Simulation summary

formula & space group & system & method & result \\
\hline
Sn3Si2 & R-3m & +2% biaxial strain in the (0001) plane, other dimensions held & SCAN & average DOS within approximately ±0.2 eV of the Fermi level 0.035 states/eV per atom \\
CdZnGeSe4 & I-4 & - & HSE06 hybrid DFT & volume per atom 26.0 Å³/atom \\